Simulation summary

1. the gas-phase dissociative electron attachment e⁻ + Mg(NMe2)2 → Mg(NMe2)⁻ + NMe2: ωB97M-V//ωB97X-D3(BJ) (remark: not checked against measurements) thermodynamic threshold (T = 0 K) 1.69 eV
2. amorphous oxide with a metal composition of In:Ga:Zn = 1:1:4, Zn atom (bonded to 4 O; 3.47 Å from the defect) at an O vacancy (charge 0; the missing O was bonded to 1 In, 1 Ga and 2 Zn; nearest metals Ga at 1.6 Å, Zn at 1.7 Å, In at 2.4 Å, Zn at 2.6 Å and Zn at 3.3 Å): r2SCAN meta-GGA (remark: such values missed their lab check; a learned potential made the glass) zinc-67 quadrupolar coupling C_Q 20.4 MHz, quadrupole asymmetry parameter η 0.79
3. HfCl4 adsorbed on Ge(100)-(2×1), with one SH and one H on each dimer, and every SH on the same side of the row, coverage 0.78 per nm², intact: r²SCAN+rVV10 (remark: not checked against measurements) adsorbate binding energy E_b (more negative = stronger binding) -0.92 eV
4. amorphous oxide with a metal composition of In:Ga:Zn = 5:1:6, O atom (neighbours In at 2.12 Å (which has 4 O), In at 2.19 Å (5 O), In at 2.26 Å (4 O), In at 2.46 Å (5 O); 2.33 Å from the defect) at an O vacancy (charge 0; the missing O was bonded to 4 In; nearest metals In at 1.5 Å, In at 2.1 Å, In at 2.2 Å, In at 2.6 Å and Zn at 3.7 Å): HSE06 ΔSCF on r²SCAN geometries (remark: not checked against measurements; a learned potential made the glass) XPS chemical shift ΔE_b of the O 1s level relative to its mean in the defect-free film 0.37 eV
5. zinc-blende gallium arsenide, Re substitutional on Ga (Re_Ga), neutral, 1e20 defects/cm³, 300 K, relaxation-time approximation: PBEsol (partly with r²SCAN force constants) + T-matrix and Boltzmann transport (remark: the same calculation in r2SCAN missed its lab check; from a small supercell, whose images affect the defect strongly) phonon frequency at 50% thermal conductivity accumulation 1.4 THz, phonon MFP Λ at κ_cum/κ_L = 50% 190 nm
6. clean Co(0001), surface Co atom (bonded to 9 Co, and to C of the adsorbate; 0.1 Å above the adsorbate-free surface's top heavy atom; one of 6 alike) beside reacted InMe3 (split into CH3In (on Co) and 2 × CH3 (on Co)), coverage 1.19 per nm²: r²SCAN+rVV10 (remark: other products may be lower) length of the shortest cobalt–cobalt bond 2.43 Å, length of the longest cobalt–cobalt bond 2.48 Å, Co(surface)-C(adsorbate) bond distance 2.16 Å
7. gaseous YCl(NEtMe), name: chloro(ethylmethylamido)yttrium: ωB97M-V//ωB97X-D3(BJ) (remark: not checked against measurements) electron affinity E(optimized neutral) − E(optimized anion) 1.02 eV
8. hydroxylated monoclinic ZrO2(-111) facet bearing 4.5 bridging OH groups per square nanometer, reaction [C5H13O2Si]* + Ru(tmm)(CO)3 → [C5H13O2Si]Ru(tmm)(CO)2* + CO (Ru(tmm)(CO)3 = tricarbonyl(trimethylenemethane)ruthenium) at a full inhibitor layer of trimethoxy(propyl)silane (bound by Si(nPr)(OMe)3 + H* → SiC5H13O2* + CH4O; 2.3 per nm²), less one molecule per cell,, 1.33 nm² cell, gas at 10 Pa: transition-state theory on r²SCAN+rVV10 (remark: not checked against measurements; from a constrained structure, not a true saddle; the final products' energy is unknown; with estimated vibrations) log10 of net reaction events per site per second at 150 °C, disregarding competing reactions -30.6, log10 of net reaction events per site per second at 250 °C, disregarding competing reactions -24.5, log10 of net reaction events per site per second at 350 °C, disregarding competing reactions -20.5
9. tantalum nitride (space group #225), cleavage fracture on (100) planes, cut between atomic planes 2.20 Å apart, with Ta and N outermost on both sides, reconstructed in a cell of 4.40 × 4.40 Å: r2SCAN meta-GGA (remark: not checked against measurements; in r2SCAN the structure is unstable, or nearly so, even before it's strained; may depend on the slab's thickness; r2SCAN probably overstates the clean faces' magnetism) relaxed work of separation W_sep for the lowest-energy structure found with r2SCAN (both surfaces combined) 1.647 J/m2
10. the reaction NH2NH* → NHNH* + H* on Rh(111): optB88-vdW//rev-vdW-DF2 (remark: not checked against measurements) ΔE_rxn (species adsorbed separately) 0.30 eV
11. amorphous Si3N4 with 4.3 NH2 and 4.3 NH per nm², band of the antisymmetric N-H stretch of hydrogen-bonded NH2 bonded to Si (one mode per cell), 1.2 nm² cell: r²SCAN+rVV10 (remark: one small patch, and a learned potential made the glass) bond length averaged over the stretching bonds 1.007 Å, Cartesian interatomic force constant along the bond 43.2 eV/Å², hydrogen-to-nitrogen distance in the hydrogen bond 2.13 Å
12. gas-phase reaction Sn(vinyl)Cl3 → SnCl3 + vinyl: r²SCAN-D4//PBE0-D3(BJ) (remark: not checked against measurements) BDE_298 277.3 kJ/mol
13. non-crystalline Ga2O3, Ga atom (bonded to 4 O at 1.81 to 1.87 Å) (the higher in coupling of 2 such), defect-free, quenched sample 1: r²SCAN with semicore states (remark: such values missed their lab check; a learned potential made the glass) ⁷¹Ga quadrupolar coupling constant C_Q 21.4 MHz
14. the aqueous cleavage of the In-N bond of In(OH)2(H2O)-NHIn(OH)2(H2O) (a cluster model of InN) by H3PO4, 3 further explicit waters, etchant at 1 mol/L, an alternative to the lowest path found, a path on which the metal first binds the new group: r²SCAN-D4/SMD//B3LYP-D4 (remark: this method missed its lab check; the metal has fewer neighbors than in many solids, so may react far more easily than its film; the metal may hold too few waters; ωB97M-V's barriers on metals are below measured ones; forms with a further bridge, which can be much lower, were left out) Gibbs free energy barrier at 25 °C (largest rise from the reactants or any preceding minimum) 82.4 kJ/mol
15. an isolated pair of neutral Li and Cr atoms, lowest electronic state found, relative to the separate atoms: scalar-relativistic LDA (remark: not checked against measurements) two-body interaction energy at 1.3 Å separation 4.999 eV, two-body interaction energy at 1.4 Å separation 3.370 eV, two-body interaction energy at 1.5 Å separation 2.204 eV, two-body interaction energy at 1.6 Å separation 1.318 eV, two-body interaction energy at 1.8 Å separation 0.088 eV, two-body interaction energy at 2 Å separation -0.638 eV
16. oxygen interstitial (O_i) in a-In-Ga-Zn-O with In:Ga:Zn = 4:2:3, at a site where it rests at charge 0 as a peroxide ion, with O bonded to Ga at 1.96 Å, In at 2.19 Å, and O bonded to In at 2.09 Å, Zn at 2.19 Å, In at 2.64 Å, Fermi level at the conduction band minimum, against ½O2: HSE06 hybrid DFT (remark: a learned potential made the glass; not checked against measurements, and a related check on crystals missed; one site in one model) defect formation energy E^f[X^q] for q = 0 1.24 eV
17. gas-phase dissociative ionization e⁻ + AsMe2(iPr) → AsMe(iPr)⁺ + CH3 + 2 e⁻: ωB97M-V//ωB97X-D3(BJ) (remark: not checked against measurements) thermodynamic threshold (T = 0 K) 10.10 eV
18. wurtzite-type Al0.75Sc0.25N with lutetium substituted on 8.33% of the cation sites, stress-free, one quasi-random Al32Sc12Lu4N48 cell: r²SCAN+rVV10 ε_⊥^S (static, E ⊥ c) 9.43, static relative permittivity ε_r along c at constant strain 12.94
19. dissociative attachment process e + NbCl5 → Cl⁻ + NbCl4 in the gas phase: CCSD(T)//ωB97X-D3(BJ) (remark: not checked against measurements) thermodynamic threshold (T = 0 K) -0.64 eV
20. superlattice built from repeated rutile TiO2/ZrO2 (001) bilayers, 2 and 1 cation planes in turn, stress-free, space group C2/c, the ideal rutile cell's axes a ≤ b, single domain at 0 K and fixed strain: DFT (PBEsol) (remark: the same calculation in r2SCAN+rVV10 missed its lab check; the rutile cell can't hold a distortion that may lower it; undoped rutile TiO2 comes out much too soft) mean static relative permittivity 130, out-of-plane static relative permittivity 112, zero-frequency relative permittivity along a 139, static dielectric constant along b 139, c-axis static dielectric constant 112
21. single gas-phase pair of neutral Be and Sc atoms, lowest electronic state found, spin-unrestricted: scalar-relativistic r²SCAN N↑ − N↓ at 0.07 Å separation 5, N↑ − N↓ at 0.1 Å separation 5, N↑ − N↓ at 0.125 Å separation 1, N↑ − N↓ at 0.15 Å separation 1, N↑ − N↓ at 0.2 Å separation 1, N↑ − N↓ at 0.25 Å separation 1
22. Mn substituting for Cu at the (101)[010] symmetric tilt grain boundary in θ-CuAl2, one solute atom per 0.92 nm²: r2SCAN meta-GGA (remark: not checked against measurements; a lower structure of the clean boundary exists) Rice-Wang ΔW_sep per solute, most favorable free-surface site on either side of the fracture (< 0 embrittling) 0.02 eV, segregation-induced change in ideal work of fracture per unit area, solute at its most stable site on either fracture surface 0.00 J/m2, ΔE_seg,surf vs substitutional site in bulk CuAl2, most stable site on either fracture surface, negative if bound -0.02 eV
23. the aqueous equilibrium [BF3(OH)]⁻ ⇌ [BOF3]²⁻ + H⁺: DLPNO-CCSD(T)/CBS//B3LYP-D4 plus ωB97M-V/SMD solvation with no outer waters and a literature proton hydration energy (remark: the same calculation in ωB97M-V/SMD missed its lab check; the method's mean absolute error on like measurements is 4.4 log units) pK_a at 25 °C 29.8
24. an isolated pair of neutral Fe and Re atoms, lowest electronic state found, the interaction energy over the bare nuclei's repulsion: scalar-relativistic r²SCAN (remark: not checked against measurements) screening function at r = 0.3 Å 0.114, screening function at r = 0.35 Å 0.0880, screening function at r = 0.4 Å 0.0679, screening function at r = 0.45 Å 0.0532, screening function at r = 0.5 Å 0.0423, screening function at r = 0.6 Å 0.0273
25. gas-phase dissociation SiEtF⁻ → SiEt⁻ + F: ωB97M-V//ωB97X-D3(BJ) (remark: not checked against measurements) dissociation energy at 0 K 5.95 eV
26. solid Ga2(C8H14BO)2(Me)4 (C8H14BO has SMILES [O-]B1C2CCCC1CCC2), molecular crystal, space group Ibam, 2 formula units per primitive cell: rev-vdW-DF2 mass density 1.353 g/cm³, shortest of the three unit-cell edge lengths 9.995 Å, second-smallest lattice parameter, median(a, b, c) 12.507 Å, maximum cell length 18.594 Å
27. 4H-SiC (space group P63mc), Ti on Si's site next to a vacancy of C, 4H polytype, charge -1, spin 1/2, on the hexagonal site of C and the quasi-cubic site of Si, about Cs symmetry, nucleus: C with 4 Si at 1.88 to 1.93 Å, 3.42 Å from the atom with the most spin, mean of 2 alike: r²SCAN on HSE06 geometries atomic spin population (Voronoi partitioning) 0.067 electrons
28. single Y atom on free-standing graphene with an N-doped divacancy (4 rim C atoms replaced by N): RPBE on r²SCAN+rVV10 geometries (remark: not checked against measurements; leaving the opening costs more) penetration barrier through the sheet from the landing site 2.26 eV
29. zinc telluride (space group #216), Cd substitutional on Zn (Cd_Zn), neutral: HSE06 hybrid DFT (remark: a lower structure may have been missed; this charge state may not be the stable one) isotropic on-site force constant of Cd 5.4 eV/Å²
30. gaseous LaCl2(NMe2), name: dichloro(dimethylamido)lanthanum: binary-encounter-Bethe (BEB) theory on Hartree-Fock orbitals with an ωB97M-V threshold (remark: not checked against measurements; Hartree-Fock's electronic state may differ from DFT's) rate coefficient for ionization by electron impact (Maxwell–Boltzmann distribution, k_BT_e = 2 eV) 5.9e-16 m³/s, rate coefficient for ionization by electron impact (Maxwell–Boltzmann distribution, k_BT_e = 3 eV) 4.5e-15 m³/s, rate coefficient for ionization by electron impact (Maxwell–Boltzmann distribution, k_BT_e = 5 eV) 2.8e-14 m³/s, rate coefficient for ionization by electron impact (Maxwell–Boltzmann distribution, k_BT_e = 10 eV) 1.4e-13 m³/s
31. reaction TiCl4* + H* → TiCl3* + HCl* on Si/Ti-terminated C54-TiSi2(131) (axes a < b < c): harmonic transition-state theory on RPBE//rev-vdW-DF2 (remark: only an estimate, as no saddle converged; a reactant or product has no intact minimum) log10 of the forward reaction rate per site in s⁻¹ at unit coverages and 200 °C 5.7, log10 of the forward reaction rate per site in s⁻¹ at unit coverages and 300 °C 7.1, log10 of the forward reaction rate per site in s⁻¹ at unit coverages and 400 °C 8.1
32. Si–N bond cleavage in the silicon nitride cluster model Si(NH2)3-N(SiH3)2 by HF with HCl in aqueous solution, 3 further explicit waters, etchant at 1 mol/L, its parts already together, associative path: LC-ωPBE-D3(BJ)/SMD//B3LYP-D4 (remark: this method missed its lab check; the change with temperature is unreliable; probably overstates the barrier, as another protonated group would leave first; ωB97M-V's Si-N barriers are far below those from measured etch rates) log10 of the Eyring rate constant per bond (s⁻¹) at 80 °C and 1 M preassociated etchant 1.1